Formula  Space group  Case  Functional  Remark  Result
gas-phase dissociative ionization e⁻ + NC4H8 → C4H7N⁺ (SMILES C1=NCCC1) + H + 2 e⁻  -  parent molecule: the neutral radical of the pyrrolidino ligand  B2GP-PLYP-D3(BJ)//ωB97X-D3(BJ)  not checked against measurements  thermodynamic threshold energy at 0 K 10.34 eV
bare Ru(0001)  -  reaction [C2H3O2]* + AlMe3 → Me* + [C2H3O2]AlMe2* (AlMe3 = trimethylaluminium) at a full inhibitor layer of acetic acid (bound by AcOH → C2H3O2* + ½ H2; 7.6 per nm²), 1.57 nm² cell, gas at 10 Pa  transition-state theory on rev-vdW-DF2//r2SCAN+rVV10  not checked against measurements; a chelated product may be lower; with estimated vibrations  log10 of the backward rate constant (s⁻¹) at 250 °C -4.7
the reaction TaBr5(g) + 9 SiH2I2(g) → TaSi2(s) + 9/2 SiI4(g) + 5/2 SiBr2(g) + 9 H2(g)  -  -  rev-vdW-DF2  this method missed its lab check, putting depositions too far uphill  ZPE-uncorrected reaction energy (electronic energies only) 1.60 eV; Δ$_{r}$G at 200 °C, p$_{i}$ = 1 bar for every gas -1.47 eV; Δ$_{r}$G at 300 °C, p$_{i}$ = 1 bar for every gas -2.03 eV; Δ$_{r}$G at 400 °C, p$_{i}$ = 1 bar for every gas -2.60 eV
H2O adsorbed on GaAs(100)-(2×2), ending in As-S pairs  -  coverage 0.78 per nm², intact  RPBE-D3//r2SCAN+rVV10  not checked against measurements  energy of adsorption, negative when adsorption is favorable -0.36 eV
wurtzite AlN with 8.33% Nd on the cation sublattice  -  stress-free, one quasi-random Al44Nd4N48 cell, uniform polarization reversal through the layered hexagonal structure  PBEsol  the same calculation in r2SCAN+rVV10 missed its lab check; real films switch at far lower fields  forward intrinsic coercive field (maximum-slope estimate from the switching path) 27.0 MV/cm; homogeneous-switching coercive field from the path's steepest slope, backward 26.8 MV/cm
the reaction CH3CH2C* → CH3CHC* + H* on Al-terminated RuAl(100)  -  -  rev-vdW-DF2  this method missed its lab check  E$_{a}$ from the adsorbed reactant 0.58 eV
[Ge(HO$_{2}$)(OH)$_{5}$]²⁻(aq)  -  octahedral, singlet, ligand bound by 1 O, protonated at O; ligand, in any protonation state: peroxide  B3LYP-D4/C-PCM with no outer waters  -  oxygen–hydrogen bond length for the most positive hydrogen 0.969 Å; zero-point energy (ZPE) 218.5 kJ mol⁻¹; co-ordination number of the germanium centre 6
[Ga(H$_{2}$O)$_{6}$]³⁺(aq) + C$_{3}$H$_{6}$NO$_{2}$⁻(aq) ⇌ [Ga(C$_{3}$H$_{6}$NO$_{2}$)(H$_{2}$O)$_{4}$]²⁺(aq) + 2 H$_{2}$O  -  ligand, in any protonation state: L-alaninate  ωB97M-V/SMD//B3LYP-D4 with 12 explicit outer waters  this method missed its lab check; the method's mean absolute error on like measurements is 1.8 log units  decadic logarithm of the complexation constant at 25 °C 10.9; Δ$_{r}$G° at 25 °C -62.4 kJ mol⁻¹
reactant complex of the gas-phase oxidative addition Ir(Me-amd)(CO) + NH3 → IrH(Me-amd)(NH2)(CO)  -  singlet; Me-amd: N,N'-dimethylacetamidinate  ωB97X-D3(BJ)  -  entropy relative to the separated reactants at 298 K and 1 bar -150.5 J/(mol K); Hirshfeld charge of the first reactant fragment -0.29 e
gas-phase dissociative electron attachment e⁻ + C2F5CH=CH2 → CH2CHCF2 + CF3⁻  -  parent molecule: 3,3,4,4,4-pentafluoro-1-butene  ωB97M-V//ωB97X-D3(BJ)  not checked against measurements  thermodynamic threshold energy at 0 K 1.77 eV
aqueous reaction H2O + H12Si6 (SMILES [SiH2]1[SiH2][SiH2][SiH2][SiH2][SiH2]1) → SiH2(OH)(SiH2SiH2SiH2SiH2SiH3)  -  undissociated molecules at 1 mol/L in pure water, no explicit solvent  PBE0-D3(BJ)/SMD//B3LYP-D4  checked against only a few measurements  reaction Gibbs energy Δ$_{r}$G at 25 °C -21.3 kJ mol⁻¹
Al  #225  (111) cleavage with Bi replacing Al atoms at the fracture plane, 3.63 Bi per nm² or 1 per 4 primitive cells of the plane, neutral cell, cut between atomic planes 2.30 Å apart  r2SCAN+rVV10 on r2SCAN geometries  the same calculation in r2SCAN missed its lab check; the guests' form in the crystal is probably only metastable  segregation energy per Bi atom from the bulk to the relaxed fracture surface (negative for an embrittler) -2.32 eV; relaxed (W$_{sep}$ − W$_{sep}$,pure)/W$_{sep}$,pure -61.3 %
wurtzite AlN with Sc on 33.3% of the cation sites  -  (0001) film at +2% biaxial strain, one quasi-random Al32Sc16N48 cell, single domain  r2SCAN  not checked against measurements  piezoelectric coefficient e$_{33}$ 3.17 C/m²; piezoelectric coefficient e$_{31}$ -0.68 C/m²; piezoelectric coefficient e$_{15}$ -0.10 C/m²; e31,f piezoelectric coefficient of a substrate-clamped film -3.12 C/m²
silicon (100) surface (2×1) whose dimers each carry one hydrogen atom and one OH group, with all the groups on the same side of the row  -  N atom (in C2H6N; bonded to 2 C, and to Si of the surface) of reacted Sn(NMe2)4 (split into C6H19N3Sn (with H from the slab, on Si) and C2H6N (on Si)), coverage 0.85 per nm²  PBEsol ΔSCF on r2SCAN+rVV10 geometries  its lab check passed, but had no case like this; other products may be lower  N 1s BE (vs. E$_{vac}$ of the adsorbate-free surface, one-point calibration to experiment) 403.02 eV
amorphous HfO$_{2}$ surface with an OH density of 6.7 nm⁻²  -  reaction O-H* + HfCp(NMe2)3 → O-Hf(C5H5)(NMe2)2* + HNMe2 (HfCp(NMe2)3 = (cyclopentadienyl)tris(dimethylamido)hafnium) at a full inhibitor layer of methanesulfonic acid (bound by MeSO3H + OH* → CH3SO3* + H2O; 4.2 per nm²), less one molecule per cell,, 1.19 nm² cell  optB88-vdW//r2SCAN+rVV10  not checked against measurements; a spectator ligand has slipped on or left its metal; one patch of a glass that a learned potential made; the reference layer relaxed to a lower form  energy change of reaction from isolated reactants to adsorbed products 0.27 eV
t-HfO$_{2}$:Sc (P42/nmc) with 6.25% Sc on the cation sublattice and 1.56% charge-compensating V_O on the O sublattice  -  clamped to the polar phase's (001) plane at -1% biaxial strain, in its own lowest orientation, one quasi-random Hf30Sc2O63 cell  r2SCAN+rVV10  not checked against measurements  one third of the trace of the optical dielectric tensor 4.75